{"compound": "FePtNi4", "space_group": "C2/m", "method": "r2SCAN", "net spin moment [μB per atom]": 1.04}
{"compound": "CsGdSe2", "space_group": "P63/mmc", "system": "on the lattice of CsGdS2", "method": "PBEsol", "net spin moment [μB per atom]": 1.75}
{"compound": "tetragonal In₂Fe₅Cr", "space_group": "I4/mmm", "method": "r2SCAN", "remark": "doubtful", "net spin moment [μB per atom]": 1.29}
{"compound": "cubic GaPdRhFe", "space_group": "F4̄3m", "method": "revTPSS", "net spin moment [μB per atom]": 0.86}